Calculated properties

Calculations on Ni_C in cubic diamond (carbon) (charge 0, spin 1, about C3v symmetry, nucleus: C with 4 C at 1.52 to 1.55 Å, 3.91 Å from the atom with the most spin, mean of 6 alike) with r²SCAN on HSE06 geometries (remark: in a test radical the isotropic part was over 25% off the all-electron value) yield an isotropic ¹³C hyperfine coupling a of 14.0 MHz and an axial ¹³C hyperfine coupling b (A∥ = a + 2b) of 1.89 MHz.

With r²SCAN on HSE06 geometries, we obtain for Ag_Si in 4H-carborundum (4H polytype, charge -1, spin 1, on the hexagonal site of Si, about C3v symmetry, nucleus: C with 4 Si at 1.88 to 1.89 Å, 2.91 Å from the atom with the most spin, mean of 3 alike) (remark: in a test radical the isotropic part was over 25% off the all-electron value) an isotropic ¹³C hyperfine coupling a of 4.21 MHz and an axial ¹³C hyperfine coupling b (A∥ = a + 2b) of 1.18 MHz.

Calculations on C_O-Ti_Hf in monoclinic hafnium(IV) oxide (charge -1, spin 1/2, on the O site with 4 Hf at a mean 2.20 Å, about C1 symmetry, nucleus: C with 1 Ti at 1.98 Å and 3 Hf at 2.25 to 2.34 Å, part of the defect and with the most spin) with hybrid DFT (HSE06) (remark: this charge is never the stable one) yield an isotropic ¹³C hyperfine coupling a of 34.4 MHz, an axial ¹³C hyperfine coupling b (A∥ = a + 2b) of 56.9 MHz, a net spin on the atom (in its Voronoi cell) of 0.709 electrons, a net s spin on the atom (in its PAW sphere) of 0.017 electrons and a net p spin on the atom (in its PAW sphere) of 0.344 electrons.

Calculations on C_O-Sc_Zr in monoclinic zirconium(IV) oxide (P2₁/c, monoclinic) (charge 0, spin 1/2, on the O site with 3 Zr at a mean 2.09 Å, about C1 symmetry, nucleus: C with 1 O at 1.41 Å, 3 Zr at 2.22 to 2.81 Å and 1 Sc at 2.30 Å, part of the defect and with the most spin) with hybrid DFT (HSE06) (remark: this charge is never the stable one) yield an isotropic ¹³C hyperfine coupling a of 73.5 MHz, an axial ¹³C hyperfine coupling b (A∥ = a + 2b) of 58.6 MHz, a net spin on the atom (in its Voronoi cell) of 0.637 electrons, a net s spin on the atom (in its PAW sphere) of 0.021 electrons and a net p spin on the atom (in its PAW sphere) of 0.321 electrons.